First-principles data

Formula & Space group & System & Functional & Remark & Result \\
\hline
PdAu$_{3}$In$_{2}$ (100) surface & C2/m, No. 12 & thickness t = 17.8 Å & DFT (LDA) & - & density of states within about 0.2 eV of the Fermi energy 0.318 states/eV per atom \\
Ru$_{5}$Rh & - & (100) slab, ~12 Å thick ({10-11} of the parent hexagonal lattice), outermost Ru replaced by Ag & hybrid DFT (HSE06) & - & density of states within about 0.2 eV of the Fermi energy 0.806 states/eV per atom \\
Cr$_{2}$B & - & (010) slab, thickness: approx. 7 Å & DFT (LDA) & - & density of states within about 0.2 eV of the Fermi energy 1.166 states/eV per atom \\
SrAuAg (110) surface & Pnma, No. 62 & thickness t = 7.9 Å & hybrid DFT (HSE06) & - & density of states within about 0.2 eV of the Fermi energy 0.375 states/eV per atom \\
V4AlC2P & P-6m2 & - & hybrid DFT (HSE06) & - & density of states within about 0.2 eV of the Fermi energy 0.317 states/eV per atom \\
LaPdSi & P6$_{3}$/mmc, No. 194 & - & DFT (r2SCAN) & - & density of states within about 0.2 eV of the Fermi energy 0.806 states/eV per atom \\
FeCo5Pd2 & P3m1 & - & DFT (PBEsol) & - & density of states within about 0.2 eV of the Fermi energy 0.947 states/eV per atom; electron spin polarization in an energy window around E$_{F}$ -57.58 %; G$_{H}$ 61.20 GPa; Hill-averaged Young's modulus 168.1 GPa; C11 356.6 GPa; C12 184.5 GPa \\
Mg$_{2}$AuAg & Fm$\bar{3}$m, No. 225 & - & DFT (r2SCAN) & - & density of states within about 0.2 eV of the Fermi energy 0.257 states/eV per atom; average Fermi velocity 13.33 10⁵ m/s \\
HfPdSi$_{2}$ (010) surface & Pmc2$_{1}$, No. 26 & thickness t = 20.9 Å & DFT (r2SCAN) & - & density of states within about 0.2 eV of the Fermi energy 0.527 states/eV per atom \\
CaPd$_{4}$In$_{2}$ & - & (100) slab, ca. 12 Å thick, in the ordered crystal's own setting, outermost Ca sites occupied by Ba & hybrid DFT (HSE06) & - & density of states within about 0.2 eV of the Fermi energy 0.287 states/eV per atom \\
YNiGe2 & Cmcm & (100) surface, 4.0 Å film & HSE03 & - & density of states within about 0.2 eV of the Fermi energy 0.534 states/eV per atom \\
Ta$_{3}$W$_{3}$Mo (11$\bar{2}$0) surface & R3m, No. 160 & thickness t = 9.0 Å & DFT (r2SCAN) & - & density of states within about 0.2 eV of the Fermi energy 0.769 states/eV per atom \\
MnCoSn$_{4}$ & - & (100) slab, thickness ~10 Å, In replacing the outermost Sn atoms & DFT (PBEsol) & - & density of states within about 0.2 eV of the Fermi energy 0.826 states/eV per atom; electron spin polarization in an energy window around E$_{F}$ -22.32 %; maximum local spin moment 3.418 Bohr magnetons \\
TiTa$_{2}$Mo$_{6}$ (11$\bar{2}$0) surface & P$\bar{3}$1m, No. 162 & thickness t = 7.7 Å & HSE12s & - & density of states within about 0.2 eV of the Fermi energy 0.707 states/eV per atom \\
Fe$_{4}$PtNi$_{3}$ (11$\bar{2}$0) surface & R3m, No. 160 & thickness t = 6.4 Å & DFT (PBEsol) & - & density of states within about 0.2 eV of the Fermi energy 1.169 states/eV per atom; electron spin polarization in an energy window around E$_{F}$ -62.52 % \\
La$_{2}$Cu$_{2}$O$_{5}$ (010) surface & Pbam, No. 55 & thickness t = 10.4 Å & DFT (r2SCAN) & - & density of states within about 0.2 eV of the Fermi energy 0.300 states/eV per atom \\
Fe$_{5}$CoNi$_{4}$ & - & (110) slab, t$_{film}$ ≈ 8 Å, surface ∥ parent {310}_tet, Pt replacing the outermost Fe & DFT (r2SCAN) & - & density of states within about 0.2 eV of the Fermi energy 0.696 states/eV per atom; electron spin polarization in an energy window around E$_{F}$ -53.29 %; maximum local spin moment 3.195 Bohr magnetons \\
Ba$_{2}$AgSi (11$\bar{2}$0) surface & R3m, No. 160 & thickness t = 4.6 Å & DFT (PBEsol) & doubtful & density of states within about 0.2 eV of the Fermi energy 0.659 states/eV per atom \\
BaPt$_{2}$In (11$\bar{2}$0) surface & P6$_{3}$/mmc, No. 194 & thickness t = 11.6 Å & DFT (PBEsol) & doubtful & density of states within about 0.2 eV of the Fermi energy 0.536 states/eV per atom \\
CaCuBi & P4/nmm & - & TM & - & density of states within about 0.2 eV of the Fermi energy 0.145 states/eV per atom \\
BaAuO$_{2}$ (11$\bar{2}$0) surface & P6$_{3}$/mmc, No. 194 & thickness t = 10.5 Å & r2SCAN+D3(BJ) & doubtful: a missing or small moment may come from starting with too little spin, or none & density of states within about 0.2 eV of the Fermi energy 1.618 states/eV per atom \\
LaAuAs (11$\bar{2}$0) surface & P6$_{3}$/mmc, No. 194 & thickness t = 6.6 Å & vdW-DF & - & density of states within about 0.2 eV of the Fermi energy 0.602 states/eV per atom \\
YZrAs & I4/mmm, No. 139 & - & DFT (PBEsol) & - & density of states within about 0.2 eV of the Fermi energy 0.812 states/eV per atom; G$_{H}$ 56.37 GPa; Hill-averaged Young's modulus 142.5 GPa; C11 151.3 GPa; C12 98.98 GPa; C13 50.11 GPa \\
PdNb2S4Se2 & C2/m & sheet, 2 layers & r2SCAN+D3(BJ)-ATM & - & density of states within about 0.2 eV of the Fermi energy 0.166 states/eV per atom \\
GdGa$_{2}$ (11$\bar{2}$0) surface & P6/mmm, No. 191 & thickness t = 6.3 Å & DFT (r2SCAN) & - & density of states within about 0.2 eV of the Fermi energy 0.763 states/eV per atom; electron spin polarization in an energy window around E$_{F}$ 12.70 %; maximum local spin moment 6.926 Bohr magnetons \\
Hf6In2N & P-3m1 & - & OFR2 & - & density of states within about 0.2 eV of the Fermi energy 0.905 states/eV per atom \\
CuIn$_{4}$ (001) surface & P4/nbm, No. 125 & thickness t = 11.5 Å & HSEsol & - & density of states within about 0.2 eV of the Fermi energy 0.419 states/eV per atom \\
YbPd$_{2}$Si (010) surface & Pnma, No. 62 & thickness t = 3.4 Å & DFT (r2SCAN) & doubtful & density of states within about 0.2 eV of the Fermi energy 3.768 states/eV per atom \\
Fe$_{2}$CoB$_{2}$ (101) surface & P4/mbm, No. 127 & thickness t = 3.8 Å & BEEF-vdW & - & density of states within about 0.2 eV of the Fermi energy 0.826 states/eV per atom; electron spin polarization in an energy window around E$_{F}$ -31.70 %; maximum local spin moment 2.297 Bohr magnetons \\
La4PdAg3 & P4/mmm & - & v2-sregTM & - & density of states within about 0.2 eV of the Fermi energy 1.195 states/eV per atom \\
NiAu & - & (001) slab, thickness: approx. 14 Å & DFT (LDA) & - & density of states within about 0.2 eV of the Fermi energy 1.175 states/eV per atom; electron spin polarization in an energy window around E$_{F}$ -59.79 %; maximum local spin moment 0.470 Bohr magnetons \\
AuAl & Pnma, No. 62 & - & DFT (r2SCAN) & - & density of states within about 0.2 eV of the Fermi energy 0.223 states/eV per atom \\